Computed values

When monoclinic AlAg (space group C2/m, #12) (-0.5% (100) biaxial strain) is calculated with PBE, the d_max from Ag to its first coordination shell is 3.019 Å and the perpendicular strain ε_⊥ along the (100) normal is 0.840 %.
We ran PBE on monoclinic Ag7CuNi4Sn4 (space group Pm, #6) (-1% (010) biaxial strain) and found that its d_max from Ag to its first coordination shell is 3.131 Å and its perpendicular strain ε_⊥ along the (010) normal is 1.029 %.